Computed values

crystal & space group & case & theory & remark & result \\
\hline
monoclinic ZrO2 & P21/c & Na migration by the interstitial mechanism, path: the lowest for long-range travel within one plane, charge +1 & PBEsol & a rival form or path lies close; not checked against measurements & migration volume (positive if pressure raises the barrier) 5.5 Å³; slope of the migration barrier with tensile biaxial strain in the (001) plane -148 meV/%; slope of the migration barrier with tensile strain under uniaxial stress along [100] -24 meV/% \\
theta-tantalum(III) nitride & - & B interstitial migration, path: the lowest for long-range travel within one plane & RPBE & a rival form or path lies close; not checked against measurements & migration volume (positive if pressure raises the barrier) -3.0 Å³; slope of the migration barrier with tensile biaxial strain in the (001) plane 134 meV/%; slope of the migration barrier with tensile strain under uniaxial stress along [100] (minimum over orientations) -44 meV/%; slope of the migration barrier with tensile strain under uniaxial stress along [100] (maximum over orientations) 224 meV/% \\
fcc copper & - & vacancy-mediated Mo diffusion on the Cu sublattice, path: the lowest for long-range travel & PBEsol & a rival form or path lies close; this method missed its lab check & migration volume (positive if pressure raises the barrier) -0.8 Å³; slope of the migration barrier with tensile biaxial strain in the (111) plane (minimum over orientations) -25 meV/%; slope of the migration barrier with tensile biaxial strain in the (111) plane (maximum over orientations) 47 meV/%; slope of the migration barrier with tensile strain under uniaxial stress along [100] (minimum over orientations) -76 meV/%; slope of the migration barrier with tensile strain under uniaxial stress along [100] (maximum over orientations) 40 meV/% \\
ZB gallium monoarsenide & - & B interstitial migration, path: the lowest for long-range travel, charge +1 & HSE06 & a rival form or path lies close; the same calculation in r2SCAN missed its lab check & migration volume (positive if pressure raises the barrier) 1.8 Å³; slope of the migration barrier with tensile biaxial strain in the (001) plane (minimum over orientations) -51 meV/%; slope of the migration barrier with tensile biaxial strain in the (001) plane (maximum over orientations) 74 meV/%; slope of the migration barrier with tensile strain under uniaxial stress along [110] (minimum over orientations) -66 meV/%; slope of the migration barrier with tensile strain under uniaxial stress along [110] (maximum over orientations) 52 meV/% \\
cubic diamond (carbon) & - & B interstitial migration, path: the lowest for long-range travel, charge +1 & HSE06 & a rival form or path lies close; the same calculation in r2SCAN missed its lab check & migration volume (positive if pressure raises the barrier) -1.4 Å³; slope of the migration barrier with tensile biaxial strain in the (001) plane (minimum over orientations) -12 meV/%; slope of the migration barrier with tensile biaxial strain in the (001) plane (maximum over orientations) 112 meV/%; slope of the migration barrier with tensile strain under uniaxial stress along [110] (minimum over orientations) -186 meV/%; slope of the migration barrier with tensile strain under uniaxial stress along [110] (maximum over orientations) 175 meV/% \\
ferroelectric orthorhombic hafnium(IV) oxide & - & vacancy-mediated Ti diffusion on the Hf sublattice, path: the lowest for long-range travel along one line, charge -4 & r²SCAN & a rival form or path lies close; not checked against measurements & migration volume (positive if pressure raises the barrier) -4.0 Å³; slope of the migration barrier with tensile biaxial strain in the (001) plane 115 meV/%; slope of the migration barrier with tensile strain under uniaxial stress along [100] 14 meV/% \\
C54 titanium disilicide & - & vacancy-mediated Ag diffusion on the Ti sublattice, path: the lowest for long-range travel along one line & r²SCAN & a rival form or path lies close; not checked against measurements & migration volume (positive if pressure raises the barrier) 8.6 Å³; slope of the migration barrier with tensile biaxial strain in the (001) plane -130 meV/%; slope of the migration barrier with tensile strain under uniaxial stress along [100] -79 meV/% \\
sapphire (aluminum(III) oxide) & - & K interstitial migration, path: the lowest for long-range travel within one plane, charge +1 & r²SCAN & a rival form or path lies close; not checked against measurements & migration volume (positive if pressure raises the barrier) -1.2 Å³; slope of the migration barrier with tensile biaxial strain in the (001) plane 189 meV/%; slope of the migration barrier with tensile strain under uniaxial stress along [100] (minimum over orientations) -14 meV/%; slope of the migration barrier with tensile strain under uniaxial stress along [100] (maximum over orientations) 117 meV/% \\
diamond cubic elemental silicon & - & Zn interstitial migration, path: the lowest for long-range travel, charge +2 & r²SCAN & this method missed its lab check & migration volume (positive if pressure raises the barrier) 3.8 Å³; slope of the migration barrier with tensile biaxial strain in the (001) plane -29 meV/%; slope of the migration barrier with tensile strain under uniaxial stress along [110] (minimum over orientations) -20 meV/%; slope of the migration barrier with tensile strain under uniaxial stress along [110] (maximum over orientations) -7 meV/% \\
wurtzite gallium mononitride & - & S interstitial migration, path: the lowest for long-range travel within one plane, charge 0 & PBEsol & a rival form or path lies close; not checked against measurements & migration volume (positive if pressure raises the barrier) -0.5 Å³; slope of the migration barrier with tensile biaxial strain in the (001) plane -21 meV/%; slope of the migration barrier with tensile strain under uniaxial stress along [100] (minimum over orientations) -40 meV/%; slope of the migration barrier with tensile strain under uniaxial stress along [100] (maximum over orientations) 59 meV/% \\
zinc-blende carborundum & - & Ca interstitial migration, path: the lowest for long-range travel, charge +2 & PBEsol & a rival form or path lies close; not checked against measurements & migration volume (positive if pressure raises the barrier) 0.8 Å³; slope of the migration barrier with tensile biaxial strain in the (001) plane (minimum over orientations) -15 meV/%; slope of the migration barrier with tensile biaxial strain in the (001) plane (maximum over orientations) -13 meV/%; slope of the migration barrier with tensile strain under uniaxial stress along [110] (minimum over orientations) -115 meV/%; slope of the migration barrier with tensile strain under uniaxial stress along [110] (maximum over orientations) 99 meV/% \\
rock-salt TaC & Fm-3m & B migration by the interstitial mechanism, path: the lowest for long-range travel & RPBE & a rival form or path lies close; not checked against measurements & migration volume (positive if pressure raises the barrier) 2.9 Å³; slope of the migration barrier with tensile biaxial strain in the (001) plane (minimum over orientations) -224 meV/%; slope of the migration barrier with tensile biaxial strain in the (001) plane (maximum over orientations) -24 meV/%; slope of the migration barrier with tensile strain under uniaxial stress along [100] (minimum over orientations) -95 meV/%; slope of the migration barrier with tensile strain under uniaxial stress along [100] (maximum over orientations) 75 meV/% \\
rhombohedral lanthanum aluminium oxide & No. 167 & B interstitial migration, path: the lowest for long-range travel within one plane, charge +3 & HSE06 & rough, as the host's stress is far from linear; a rival form or path lies close; depends on the cell's size; not checked against measurements & migration volume (positive if pressure raises the barrier) 3.9 Å³; slope of the migration barrier with tensile biaxial strain in the (001) plane 162 meV/%; slope of the migration barrier with tensile strain under uniaxial stress along [100] (minimum over orientations) -84 meV/%; slope of the migration barrier with tensile strain under uniaxial stress along [100] (maximum over orientations) 191 meV/% \\
fcc elemental rhodium & - & vacancy-mediated Mo diffusion on the Rh sublattice, path: the lowest for long-range travel & PBEsol & this method missed its lab check & migration volume (positive if pressure raises the barrier) 2.0 Å³; slope of the migration barrier with tensile biaxial strain in the (111) plane (minimum over orientations) -56 meV/%; slope of the migration barrier with tensile biaxial strain in the (111) plane (maximum over orientations) -54 meV/%; slope of the migration barrier with tensile strain under uniaxial stress along [100] (minimum over orientations) -109 meV/%; slope of the migration barrier with tensile strain under uniaxial stress along [100] (maximum over orientations) 33 meV/% \\
wurtzite zinc monoxide & - & K interstitial migration, path: the lowest for long-range travel within one plane, charge +1 & r²SCAN & a rival form or path lies close; not checked against measurements & migration volume (positive if pressure raises the barrier) 5.3 Å³; slope of the migration barrier with tensile biaxial strain in the (001) plane -124 meV/%; slope of the migration barrier with tensile strain under uniaxial stress along [100] (minimum over orientations) -35 meV/%; slope of the migration barrier with tensile strain under uniaxial stress along [100] (maximum over orientations) -29 meV/% \\
rock-salt TiN & Fm-3m & B migration by the interstitial mechanism, path: the lowest for long-range travel & RPBE & a rival form or path lies close; not checked against measurements & migration volume (positive if pressure raises the barrier) 2.1 Å³; slope of the migration barrier with tensile biaxial strain in the (001) plane (minimum over orientations) -142 meV/%; slope of the migration barrier with tensile biaxial strain in the (001) plane (maximum over orientations) -7 meV/%; slope of the migration barrier with tensile strain under uniaxial stress along [100] (minimum over orientations) -58 meV/%; slope of the migration barrier with tensile strain under uniaxial stress along [100] (maximum over orientations) 52 meV/% \\
bixbyite diindium trioxide & - & S interstitial migration, path: the lowest for long-range travel, charge +2 & PBEsol & a rival form or path lies close; not checked against measurements & migration volume (positive if pressure raises the barrier) -0.7 Å³; slope of the migration barrier with tensile biaxial strain in the (001) plane (minimum over orientations) -56 meV/%; slope of the migration barrier with tensile biaxial strain in the (001) plane (maximum over orientations) 133 meV/%; slope of the migration barrier with tensile strain under uniaxial stress along [110] (minimum over orientations) -95 meV/%; slope of the migration barrier with tensile strain under uniaxial stress along [110] (maximum over orientations) 78 meV/% \\
face-centered cubic iridium & - & vacancy-mediated Zn diffusion on the Ir sublattice, path: the lowest for long-range travel & RPBE & the same calculation in PBEsol missed its lab check & migration volume (positive if pressure raises the barrier) 2.4 Å³; slope of the migration barrier with tensile biaxial strain in the (111) plane (minimum over orientations) -127 meV/%; slope of the migration barrier with tensile biaxial strain in the (111) plane (maximum over orientations) -46 meV/%; slope of the migration barrier with tensile strain under uniaxial stress along [100] (minimum over orientations) -139 meV/%; slope of the migration barrier with tensile strain under uniaxial stress along [100] (maximum over orientations) 37 meV/% \\
indium gallium zinc oxide & No. 10 & Co interstitial migration, with its cations ordered, path: the lowest for long-range travel along one line, charge +2 & HSE06 & a rival form or path lies close; not checked against measurements & migration volume (positive if pressure raises the barrier) -1.3 Å³ \\
Cu2O & Pn-3m & Zn migration by the interstitial mechanism, path: the lowest for long-range travel, charge 0 & r²SCAN & a rival form or path lies close; not checked against measurements & migration volume (positive if pressure raises the barrier) 4.3 Å³; slope of the migration barrier with tensile biaxial strain in the (001) plane (minimum over orientations) -17 meV/%; slope of the migration barrier with tensile biaxial strain in the (001) plane (maximum over orientations) 8 meV/%; slope of the migration barrier with tensile strain under uniaxial stress along [110] (minimum over orientations) -60 meV/%; slope of the migration barrier with tensile strain under uniaxial stress along [110] (maximum over orientations) 53 meV/% \\
zinc-blende SiGe & - & He interstitial migration, an ordered alloy, path: the lowest for long-range travel, charge 0 & HSE06 & a rival form or path lies close; not checked against measurements & migration volume (positive if pressure raises the barrier) 2.4 Å³; slope of the migration barrier with tensile biaxial strain in the (001) plane -17 meV/%; slope of the migration barrier with tensile strain under uniaxial stress along [110] (minimum over orientations) -27 meV/%; slope of the migration barrier with tensile strain under uniaxial stress along [110] (maximum over orientations) 11 meV/% \\
alpha-aluminium & - & vacancy-mediated Nb diffusion on the Al sublattice, path: the lowest for long-range travel & RPBE & the same calculation in PBEsol missed its lab check & migration volume (positive if pressure raises the barrier) 1.0 Å³; slope of the migration barrier with tensile biaxial strain in the (111) plane (minimum over orientations) -19 meV/%; slope of the migration barrier with tensile biaxial strain in the (111) plane (maximum over orientations) 9 meV/%; slope of the migration barrier with tensile strain under uniaxial stress along [100] (minimum over orientations) -85 meV/%; slope of the migration barrier with tensile strain under uniaxial stress along [100] (maximum over orientations) 40 meV/% \\
β-trisilicon tetranitride & - & O interstitial migration, path: the lowest for long-range travel along one line, charge -2 & r²SCAN & a rival form or path lies close; not checked against measurements & migration volume (positive if pressure raises the barrier) -2.2 Å³; slope of the migration barrier with tensile biaxial strain in the (001) plane 107 meV/%; slope of the migration barrier with tensile strain under uniaxial stress along [100] (minimum over orientations) -17 meV/%; slope of the migration barrier with tensile strain under uniaxial stress along [100] (maximum over orientations) 63 meV/% \\
zinc-blende boron nitride & - & C interstitial migration, path: the lowest for long-range travel, charge 0 & HSE06 & a rival form or path lies close; not checked against measurements & migration volume (positive if pressure raises the barrier) -0.2 Å³; slope of the migration barrier with tensile biaxial strain in the (001) plane (minimum over orientations) -105 meV/%; slope of the migration barrier with tensile biaxial strain in the (001) plane (maximum over orientations) 185 meV/%; slope of the migration barrier with tensile strain under uniaxial stress along [110] (minimum over orientations) -171 meV/%; slope of the migration barrier with tensile strain under uniaxial stress along [110] (maximum over orientations) 117 meV/% \\